When CrSI (Pmmn, No. 59) is calculated with r2SCAN+rVV10, the layer exfoliation energy is 15.6 meV/Å^2.

When Cs₂TaNiSe₄ (C2/c, No. 15) is calculated with r2SCAN+rVV10, the bulk elastic modulus is 20 GPa.